DFT results

NaCuF$_{3}$ (sodium copper trifluoride) [#62], (001) facet, film thickness 5.4 Å by SOGGA => largest spin moment on one atom 0.288 μB
CmCl$_{3}$(0001) [#176], film thickness 6.2 Å by PBEsol+U => net magnetic moment 1.8 μB per atom
PdSe2 [Pa-3] by r2SCAN meta-GGA => density of states within about 0.4 eV of the Fermi level 0.540 states/eV per atom
TaRu$_{3}$Ge$_{2}$ [#123] by PET-OMAD-S (machine-learned potential) => bulk modulus 238 GPa
HfNbWC3 [P3m1], (11-20) surface, 9.5 Å film by r2SCAN meta-GGA => mean distance to the nearest neighbour 2.114 Å, distance between the film's outermost nuclei 7.975 Å, shortest distance between two atoms 2.012 Å
ZrNb$_{2}$N [#129] by r2SCAN+SOC => density of states within about 0.2 eV of the Fermi level 0.674 states/eV per atom
KO (potassium peroxide) [#64], (110) facet, film thickness 9.6 Å by PBEsol+D3(BJ) => calculated band gap 1.3 eV
Co$_{3}$Ni$_{2}$Cu$_{5}$ [#156], substitutional palladium on the copper site ($\mathrm{Pd_{Cu}}$) (site 2 of 5), dopant: Pd, 5% by DFT (PBEsol) => density of states within about 0.4 eV of the Fermi level 0.761 states/eV per atom, largest spin moment on one atom 1.749 μB
HfFe$_{6}$Zn$_{6}$ [#12], neutral zinc vacancy ($\mathrm{V_{Zn}}$) (site 3 of 3), 26-atom host supercell, chemical potentials taken from the elemental phases by r2SCAN meta-GGA => formation energy 1.5 eV
Ba$_{2}$InO$_{3}$Cl(100) [#129], film thickness 6.3 Å by r2SCAN meta-GGA => electron affinity 2.6 eV
Ca$_{2}$MnPd$_{3}$As$_{4}$ [#115], neutral palladium antisite on the arsenic site ($\mathrm{Pd_{As}}$) (site 2 of 3), supercell size: 30 atoms by r2SCAN+rVV10 => density of states within about 0.4 eV of the Fermi level 0.404 states/eV per atom, spin polarisation near the Fermi level 10.19 %, net spin moment of the cell 11.96 μB, largest spin moment on one atom 4.074 μB
TiCu2Al4 [R3m], (11-20) surface, 7.0 Å film by SG4 => density of states within about 0.2 eV of the Fermi level 0.580 states/eV per atom
Ni$_{2}$AgCuIn$_{8}$(110) [#89], film thickness 9.3 Å by DFT (PBEsol) (remark: doubtful) => density of states within about 0.2 eV of the Fermi level 0.537 states/eV per atom
Zr$_{6}$CuTe$_{2}$ [#157], substitutional sulfur on the tellurium site ($\mathrm{S_{Te}}$), 1 out of 12 by HSE06 hybrid DFT => substitution energy -0.3 eV
Ti$_{9}$In$_{3}$O$_{2}$ [#164], substitutional niobium on the titanium site ($\mathrm{Nb_{Ti}}$) (13-fold site), 1 out of 18 by DFT (PBEsol) => substitution energy 0.3 eV
Ti$_{5}$Pt$_{4}$Pd [#123] by HSE06 hybrid DFT (remark: doubtful: it includes the strain energy of another functional's geometry) => formation energy -0.9 eV per atom